Simulation summary

At the G₀W₀@r2SCAN+U level, TiVO4 [I41md] (start: r²SCAN+U) shows a G0W0(r2SCAN+U) quasiparticle gap of 1.21 eV, a minimum direct quasiparticle gap within a single spin channel (G_0W_0, r²SCAN+U starting point) of 1.22 eV, a spin splitting of the conduction band minimum from G0W0 on top of r2SCAN+U of 0.53 eV and a VBM spin splitting from G0W0 with an r2SCAN+U starting point of 1.08 eV.